HSE run on CaSb3 [C2/m], neutral Ca-on-Sb antisite defect (CaSb) (3-fold site), 32-atom supercell, Sb-rich conditions (remark: doubtful: it includes the strain energy of another functional's geometry) finished: formation energy E_f = 1.16 eV
r2SCAN+SOC run on IrAl5 [I4/mcm], neutral Ir interstitial, 48-atom cell finished: N(E) within ~0.4 eV of EF = 0.256 states/eV per atom
r²SCAN run on SiC2N4 [Pn-3m], substitutional Ga on the C site (GaC), substituted fraction x = 1/16 finished: net spin magnetization integrated over the cell = 1 Bohr magnetons, largest local spin magnetic moment μ_spin = 0.279 Bohr magnetons
PBEsol+DMFT run on BaMn2Ge2 [I4/mmm], K substituting for Ba, 1 in 5 finished: highest long-lived on-site d-electron moment in the paramagnetic (PM) phase = 2.475 Bohr magnetons, max. d-shell μ_inst = 2.960 Bohr magnetons
r2SCAN+D3(BJ) run on Hf3S2Se3Te [Cm], neutral Te interstitial, 27-atom cell finished: maximum displacement of a host atom from its unrelaxed position = 1.452 Å
mTASK run on β-SO3 [P2_1/c], substitutional Pt on the S site (PtS), 12.5% Pt substitution finished: net spin magnetization integrated over the cell = 1.997 Bohr magnetons, largest local spin magnetic moment μ_spin = 0.642 Bohr magnetons
r²SCAN run on ordered BaMg0.75Zn0.25 [P4/mmm], substitutional In on the Zn site (InZn), substituted fraction x = 1/4 (remark: doubtful) finished: ΔE_sub = -0.80 eV
r²SCAN run on ordered In1.5Al0.5NAs(010) [Cm], film 9.1 angstroms in thickness finished: average nearest-neighbor distance = 2.159 Å, slab thickness between the outermost nuclei = 8.520 Å, minimum nearest-neighbour distance = 1.833 Å
PET-OMat-S (machine-learned potential) run on Bi2PtNi(10-10) [P-3m1], film 11.1 angstroms in thickness finished: surface formation energy = 0.65 J m-2
r²SCAN run on hexagonal VB2(10-11), film 3.9 angstroms in thickness finished: surface formation energy = 2.50 J m-2
SevenNet-l3i5 (machine-learned potential) run on BiRhS2 [R-3m], neutral Bi-on-S antisite defect (BiS), 28 atoms per supercell, pure elements as reference finished: formation energy E_f = 1.02 eV
r²SCAN run on MnZnSiO5 [P-1], neutral Mn-on-Zn antisite defect (MnZn), 32-atom supercell (remark: not the ground state) finished: mean outward NN displacement Δr around the defect = 0.034 Å, maximum displacement of a host atom from its unrelaxed position = 0.147 Å